Mn2CaF10 (C2) was studied in HSE, where its maximum absolute local magnetic moment on Mn (atomic-sphere integration) equals 2.42 μB.
Within HSE, V2SbO6 (P42nm) is found to have a maximum absolute local magnetic moment on V (atomic-sphere integration) of 1.50 μB.
BaNi(SeO3)2 (Pnma) was studied in HSE, where its maximum absolute local magnetic moment on Ni (atomic-sphere integration) equals 1.73 μB.
Within HSE, GdNiO3 (R-3c) is found to have a maximum absolute local magnetic moment on Gd (atomic-sphere integration) of 6.87 μB and a maximum absolute local magnetic moment on Ni (atomic-sphere integration) of 1.16 μB.
TlS2O6F2 (P-3) was studied in HSE, where its maximum absolute local magnetic moment on Tl (atomic-sphere integration) equals 0.30 μB.
Within HSE, VNbMnO6 (P21/m) is found to have a maximum absolute local magnetic moment on Mn (atomic-sphere integration) of 4.12 μB and a maximum absolute local magnetic moment on V (atomic-sphere integration) of 0.10 μB.
V2HgCl4 (C2/m) was studied in HSE, where its maximum absolute local magnetic moment on V (atomic-sphere integration) equals 2.48 μB.
Cr2S3O12 (P21/c) was studied in HSE, where its maximum absolute local magnetic moment on Cr (atomic-sphere integration) equals 2.45 μB.
Within HSE, FeBiF6 (R-3) is found to have a maximum absolute local magnetic moment on Fe (atomic-sphere integration) of 4.13 μB.
Within HSE, VSbO2 (C2/m) is found to have a maximum absolute local magnetic moment on V (atomic-sphere integration) of 1.64 μB.
Ruddlesden-Popper Ni2K3F7 was studied in HSE, where its maximum absolute local magnetic moment on Ni (atomic-sphere integration) equals 1.74 μB.
Mg6GaO8 (Fm-3m) was studied in HSE, where its maximum absolute local magnetic moment on O (atomic-sphere integration) equals 0.16 μB.
ScCs2Te3O12 (R-3m) was studied in HSE, where its maximum absolute local magnetic moment on O (atomic-sphere integration) equals 0.12 μB.
Within HSE, Ag(BF4)Cl (P4/nmm) is found to have a maximum absolute local magnetic moment on Ag (atomic-sphere integration) of 0.39 μB.
Fe5O3F7 (C2) was studied in HSE, where its maximum absolute local magnetic moment on Fe (atomic-sphere integration) equals 4.04 μB and its maximum absolute local magnetic moment on O (atomic-sphere integration) equals 0.27 μB.
Within HSE, CrSe3O8H (Pnma) is found to have a maximum absolute local magnetic moment on Cr (atomic-sphere integration) of 2.45 μB.
CrNaCs2I6 (P-3m1) was studied in HSE, where its maximum absolute local magnetic moment on Cr (atomic-sphere integration) equals 3.23 μB.
NaNi(SO4)F·2H2O (P21/m) was studied in HSE, where its maximum absolute local magnetic moment on Ni (atomic-sphere integration) equals 1.74 μB.
Within HSE, Sr3Co2O6 (C2/m) is found to have a maximum absolute local magnetic moment on Co (atomic-sphere integration) of 2.90 μB and a maximum absolute local magnetic moment on O (atomic-sphere integration) of 0.22 μB.
Mo2CrInO8 (P-3m1) was studied in HSE, where its maximum absolute local magnetic moment on Cr (atomic-sphere integration) equals 2.40 μB.
Within HSE, MgRhIrO6 (P-31c) is found to have a maximum absolute local magnetic moment on Ir (atomic-sphere integration) of 0.94 μB, a maximum absolute local magnetic moment on Rh (atomic-sphere integration) of 0.49 μB and a maximum absolute local magnetic moment on O (atomic-sphere integration) of 0.33 μB.
PtCuSr2O6 (I4/m) was studied in HSE, where its maximum absolute local magnetic moment on Cu (atomic-sphere integration) equals 0.86 μB, its maximum absolute local magnetic moment on Pt (atomic-sphere integration) equals 0.52 μB and its maximum absolute local magnetic moment on O (atomic-sphere integration) equals 0.25 μB.
Within HSE, VNpRbCl6 (P-31c) is found to have a maximum absolute local magnetic moment on Np (atomic-sphere integration) of 3.70 μB and a maximum absolute local magnetic moment on V (atomic-sphere integration) of 2.50 μB.
FeHgCs2Br6 (I4/mmm) was studied in HSE, where its maximum absolute local magnetic moment on Fe (atomic-sphere integration) equals 3.61 μB.
UTaO5 (P2221) was studied in HSE, where its maximum absolute local magnetic moment on U (atomic-sphere integration) equals 0.86 μB.
Within HSE, MnK3Cl5 (I4/mcm) is found to have a maximum absolute local magnetic moment on Mn (atomic-sphere integration) of 4.30 μB.
IrLuSr2O6 (P21/c) was studied in HSE, where its maximum absolute local magnetic moment on Ir (atomic-sphere integration) equals 0.94 μB and its maximum absolute local magnetic moment on O (atomic-sphere integration) equals 0.11 μB.
Within HSE, V6Fe4Ca3O24 (P-1) is found to have a maximum absolute local magnetic moment on Fe (atomic-sphere integration) of 4.03 μB.
Cr3Sr5O12F (P21) was studied in HSE, where its maximum absolute local magnetic moment on Cr (atomic-sphere integration) equals 0.78 μB.
Within HSE, CrNiSbO6 (P42nm) is found to have a maximum absolute local magnetic moment on Ni (atomic-sphere integration) of 1.66 μB and a maximum absolute local magnetic moment on Cr (atomic-sphere integration) of 1.16 μB.
MnCdNa2Br6 (R3) was studied in HSE, where its maximum absolute local magnetic moment on Mn (atomic-sphere integration) equals 4.56 μB.
CrVO4-type TiPO4 (Cmcm) was studied in HSE, where its maximum absolute local magnetic moment on Ti (atomic-sphere integration) equals 0.69 μB.